Computed values

an N vacancy near the interface of amorphous Al2O3 on amorphous Si3N4, 1.8 Å into the amorphous Si3N4 from interface 2, at a site bonded to 3 Si by HISS (remark: one site in one model; the same calculation in HSE06 missed its lab check) -> effective Hubbard correlation energy U of the defect at charge +2 -0.84 eV, effective Hubbard correlation energy U of the defect at charge +1 2.32 eV, effective Hubbard correlation energy U of the defect at charge 0 0.16 eV
O_C defect near the polar-face SiO2/4H-SiC interface, 6.2 Å from interface 2 toward the 4H-SiC bulk, C face (000-1) of 4H-SiC in contact with SiO2, Si-coordinated site, CN = 4 by TASK (remark: one site in one model; the same calculation in HSE06 missed its lab check) -> effective Hubbard correlation energy U of the defect at charge +1 0.26 eV
substitutional As on the Ga site near the interface of In0.5Ga0.5As grown pseudomorphically on InP(001), 2.3 Å from the interface 1 plane, in In0.5Ga0.5As, coordinated to 4 As by HISS (remark: one site in one model; the same calculation in HSE06 missed its lab check) -> effective Hubbard correlation energy U of the defect at charge +1 0.33 eV
interstitial O near the interface of orthorhombic Hf0.5Zr0.5O2(100) on amorphous SiO2, 1.6 Å into the orthorhombic Hf0.5Zr0.5O2 from interface 2, bonded to 2 Hf + 1 O + 1 Zr at charge +2, bonded to 1 Hf + 2 Zr at charge -2 by HISS (remark: one site in one model; includes a wider rearrangement of the stack; the defect moves or rebonds away from this site; the same calculation in HSE06 missed its lab check) -> effective Hubbard correlation energy U of the defect at charge 0 1.84 eV, effective Hubbard correlation energy U of the defect at charge -1 -1.30 eV
vacant O site near the interface of orthorhombic-phase HfO2(100) on amorphous SiO2, 5.8 Å from interface 1 on the orthorhombic HfO2 side, site coordinated by 3 Hf by HISS (remark: one site in one model; the same calculation in HSE06 missed its lab check) -> effective Hubbard correlation energy U of the defect at charge +1 0.48 eV, effective Hubbard correlation energy U of the defect at charge 0 1.32 eV, effective Hubbard correlation energy U of the defect at charge -1 0.04 eV
nitrogen vacancy near the Al2SiO5/GaN(0001) interface, 1.5 Å into GaN from interface 1, Ga-face GaN (0001) / Al2SiO5, 4-fold Ga coordination by HSE06 (remark: one site in one model; a charge may be bound only by the small cell; this method missed its lab check) -> effective Hubbard correlation energy U of the defect at charge -1 1.59 eV, effective Hubbard correlation energy U of the defect at charge -2 0.05 eV
nitrogen-on-oxygen substitutional defect in amorphous indium-gallium-zinc oxide (In:Ga:Zn molar ratio of 1:2:1), 3-fold O site, pre-defect distances 1.82/1.87 Å to Ga and 2.08 Å to In by DD-PBE0 (remark: a learned potential made the glass; not checked against measurements, and a related check on crystals missed; a single hole may be bound too weakly; one site in one model; includes a lasting rearrangement of the glass) -> effective electron–electron correlation energy U 0.74 eV
extra O atom at an interstitial site near the amorphous Al2O3/amorphous SiO2 interface, depth of 5.5 Å in amorphous Al2O3 from interface 2, 1 O neighbor(s) in charge state +2, 2 Al neighbor(s) in charge state -2 by r2SCAN (remark: one site in one model; includes a wider rearrangement of the stack; the defect moves or rebonds away from this site; not converged with the cell's size; its depth differs with its charge; the same calculation in HSE06 missed its lab check) -> effective Hubbard correlation energy U of the defect at charge 0 1.19 eV, effective Hubbard correlation energy U of the defect at charge -1 -0.82 eV
interstitial H close to the interface of Al2O3 on the In-terminated (001) surface of InP, 0.7 Å into the amorphous Al2O3 from interface 2, the lower cation-terminated (001) face of InP against Al2O3, bonded to 1 O at charge +1, bonded to 1 In at charge -1 by TASK (remark: one site in one model; includes a wider rearrangement of the stack; the H stays a proton, with its electrons on the stack's own atoms; its depth differs with its charge; the same calculation in HSE06 missed its lab check) -> effective Hubbard correlation energy U of the defect at charge 0 -1.57 eV
Ga vacancy near the interface of Si3N4 on polar Al0.25Ga0.75N, 3.2 Å into the Al0.25Ga0.75N from interface 1, the metal face, (0001), of Al0.25Ga0.75N against Si3N4, site bonded to 4 N by TASK (remark: one site in one model; the defect moves or rebonds away from this site; includes a wider rearrangement of the stack; a broken-symmetry spin state; the same calculation in HSE06 missed its lab check) -> effective Hubbard correlation energy U of the defect at charge +2 -0.84 eV, effective Hubbard correlation energy U of the defect at charge +1 0.50 eV
near-interface V_O, amorphous Al2O3 on 1L WSe2, 2.1 Å from interface 1 in a-Al2O3, coordinated by 3 Al by HISS (remark: one site in one model; not converged with the cell's size; a lower structure may be missing; the same calculation in HSE06 missed its lab check) -> effective Hubbard correlation energy U of the defect at charge +1 -0.80 eV
interstitial O near the interface of amorphous Al2O3 on amorphous InGa3Zn2O8, 3.6 Å into the amorphous Al2O3 from interface 1, bonded to 1 Al + 1 O at charge +1, bonded to 4 Al at charge -2 by r2SCAN (remark: one site in one model; the same calculation in HSE06 missed its lab check) -> effective Hubbard correlation energy U of the defect at charge 0 1.03 eV, effective Hubbard correlation energy U of the defect at charge -1 0.31 eV
N on O's site near the interface of amorphous SiO2 on amorphous InGaZnO4, 1.3 Å into the amorphous InGaZnO4 from interface 1, at a site bonded to 1 Ga + 2 In by HISS (remark: one site in one model; includes a wider rearrangement of the stack; a lower state of another sort isn't counted; not converged with the cell's size; an unsure charge correction; the same calculation in HSE06 missed its lab check) -> effective Hubbard correlation energy U of the defect at charge +4 0.93 eV
Ga vacancy near the Al2O3/In0.5Ga0.5As(001) (As-terminated) interface, 2.4 Å into the In0.5Ga0.5As from interface 1, the upper As-terminated (001) face of In0.5Ga0.5As against Al2O3, site bonded to 4 As by HSE06 (remark: one site in one model; includes a wider rearrangement of the stack; the carrier is trapped on other atoms nearby; not converged with the cell's size; this method missed its lab check) -> effective Hubbard correlation energy U of the defect at charge -2 -0.35 eV
vacant O site near the interface of orthorhombic-phase Hf0.5Zr0.5O2(100) on amorphous Al2O3, 4.2 Å from interface 1 in a-Al2O3, coordinated by 3 Al by HSE06 (remark: one site in one model; not converged with the cell's size; a lower structure may be missing; this method missed its lab check) -> effective Hubbard correlation energy U of the defect at charge +1 -0.23 eV
interface-adjacent H interstitial at the coherent In0.5Ga0.5P/GaAs(001) heterointerface, 5.3 Å into the In0.5Ga0.5P layer from interface 1, coordination 1 P (q = +1) and 1 Ga (q = -1) by HISS (remark: one site in one model; its depth differs with its charge; the same calculation in HSE06 missed its lab check) -> effective Hubbard correlation energy U of the defect at charge 0 -0.78 eV
extra carbon atom in an interstitial position near the Al2O3/SiC(0001) boundary (4H polytype), depth 4.0 Å in the amorphous Al2O3 from interface 2 with the C-face (000-1) 4H-SiC, bonds to 1 Al and 2 O when charged +2, to 5 Al when charged -4 by TASK (remark: one site in one model; includes a wider rearrangement of the stack; not converged with the cell's size; its depth differs with its charge; the same calculation in HSE06 missed its lab check) -> effective Hubbard correlation energy U of the defect at charge 0 3.63 eV, effective Hubbard correlation energy U of the defect at charge -1 -2.09 eV, effective Hubbard correlation energy U of the defect at charge -2 0.60 eV
Ga vacancy near the pseudomorphic Al0.5Ga0.5N/GaN(0001) interface, 6.2 Å into GaN from interface 1, Ga-face GaN (0001) / Al0.5Ga0.5N, 4-fold N coordination by HSE06 (remark: one site in one model; the defect moves or rebonds away from this site; this method missed its lab check) -> effective Hubbard correlation energy U of the defect at charge +3 0.75 eV
a-InGaZnO4 (cooled at 270 K/ps) with interstitial O, site that relaxes to a peroxide ion in charge state 0, with one O bonded to two Ga at 1.98 and 2.12 Å and the second O to two In at 2.09 and 2.22 Å by HSE06 (relaxed in HSE06) (remark: a learned potential made the glass; not checked against measurements, and a related check on crystals missed; one site in one model; includes a lasting rearrangement of the glass; a lower form of another sort isn't counted) -> effective electron–electron correlation energy U -1.14 eV
interstitial O near the interface of amorphous HfO2 on amorphous In2O3, 3.4 Å into the amorphous HfO2 from interface 2, bonded to 3 Hf + 1 O at charge 0, bonded to 3 Hf at charge -2 by TASK (remark: one site in one model; its depth differs with its charge; the same calculation in HSE06 missed its lab check) -> effective Hubbard correlation energy U of the defect at charge -1 -0.59 eV
an In vacancy near the interface of HfO2 on In-terminated InAs(001), 6.7 Å into the InAs from interface 2, the lower cation-terminated (001) face of InAs against HfO2, at a site bonded to 4 As by HISS (remark: one site in one model; the defect moves or rebonds away from this site; a broken-symmetry spin state; the same calculation in HSE06 missed its lab check) -> effective Hubbard correlation energy U of the defect at charge 0 -0.43 eV, effective Hubbard correlation energy U of the defect at charge -1 -0.20 eV
Ga vacancy near the interface of SiO2 on polar GaN, 1.2 Å into GaN from interface 2, N-face GaN (000-1) / SiO2, 4-fold N coordination by TASK (remark: one site in one model; the defect moves or rebonds away from this site; includes a wider rearrangement of the stack; not converged with the cell's size; the same calculation in HSE06 missed its lab check) -> effective Hubbard correlation energy U of the defect at charge 0 0.81 eV, effective Hubbard correlation energy U of the defect at charge -1 -0.83 eV
O vacancy near the a-Al2O3/ZnO(11-20) interface, depth in ZnO = 0.5 Å relative to interface 1, first-shell neighbours 1×Al, 3×Zn by HSE06 (remark: one site in one model; this method missed its lab check) -> effective Hubbard correlation energy U of the defect at charge +1 -0.40 eV
oxygen vacancy near the a-La2O3/a-HfO2 interface, 1.2 Å from interface 1 in a-La2O3, coordinated by 1 Hf and 3 La by r2SCAN (remark: one site in one model; includes a wider rearrangement of the stack; not converged with the cell's size; a lower structure may be missing; the same calculation in HSE06 missed its lab check) -> effective Hubbard correlation energy U of the defect at charge +1 0.33 eV
interstitial O at the interfaces of SiO2 on both polar surfaces of Al0.25Ga0.75N, 5.1 Å into the Al0.25Ga0.75N from interface 2, the N face, (000-1), of Al0.25Ga0.75N against SiO2, bonded to 2 Al + 2 Ga at charge +2, bonded to 3 Al at charge -2 by HSE06 (remark: one site in one model; not converged with the cell's size; this method missed its lab check) -> effective Hubbard correlation energy U of the defect at charge -1 -1.15 eV
interstitial O2 in amorphous InGaZnO_x (In:Ga:Zn = 2:1:2), averaged over sites neighbouring voids by DD-PBE0 (remark: a learned potential made the glass; not checked against measurements, and a related check on crystals missed) -> effective electron–electron correlation energy U 0.13 eV
interstitial O near the interface of SiO2 on Si(001) (model 3), 2.4 Å into the amorphous SiO2 from interface 1, bonded to 2 Si at charge 0, bonded to 2 Si at charge -2 by HSE06 (remark: one site in one model; the defect moves or rebonds away from this site; its depth differs with its charge; this method missed its lab check) -> effective Hubbard correlation energy U of the defect at charge -1 0.56 eV
interstitial O near the interface of amorphous HfO2 on amorphous InGa3Zn2O8, 1.1 Å into the amorphous InGa3Zn2O8 from interface 1, bonded to 1 Hf + 1 O at charge +2, bonded to 1 Ga + 1 Hf + 1 In at charge -2 by TASK (remark: one site in one model; the same calculation in HSE06 missed its lab check) -> effective Hubbard correlation energy U of the defect at charge +1 0.28 eV
extra O atom at an interstitial site near the amorphous HfO2/amorphous InGaZn4O7 interface, 0.1 Å from interface 2 on the amorphous InGaZn4O7 side, 2 O neighbours at q = +2, 1 Ga, 1 Hf and 1 Zn neighbours at q = -2 by HISS (remark: one site in one model; not converged with the cell's size; the same calculation in HSE06 missed its lab check) -> effective Hubbard correlation energy U of the defect at charge -1 -1.30 eV
interstitial hydrogen near the interface between HfSiO4 and Si(001), 0.2 Å into the amorphous HfSiO4 from interface 1, the upper (001) face of Si against HfSiO4, bonded to 1 Hf + 1 Si at charge +1, bonded to 1 Si at charge -1 by HISS (remark: one site in one model; includes a wider rearrangement of the stack; its rebonding leaves an atom further out short of a bond; not converged with the cell's size; the same calculation in HSE06 missed its lab check) -> effective Hubbard correlation energy U of the defect at charge 0 -1.71 eV
As vacancy near the Al2O3/In-terminated InAs(001) interface, 8.2 Å into the InAs from interface 2, the lower cation-terminated (001) face of InAs against Al2O3, at a site bonded to 4 In by HISS (remark: one site in one model; a charge may be bound only by the small cell; the same calculation in HSE06 missed its lab check) -> effective Hubbard correlation energy U of the defect at charge -1 0.64 eV
W on Si's site near the interface of SiO2 on Si3N4, 1.2 Å into the amorphous SiO2 from interface 2, at a site bonded to 1 N + 3 O by TASK (remark: one site in one model; includes a wider rearrangement of the stack; not converged with the cell's size; the same calculation in HSE06 missed its lab check) -> effective Hubbard correlation energy U of the defect at charge -1 -0.33 eV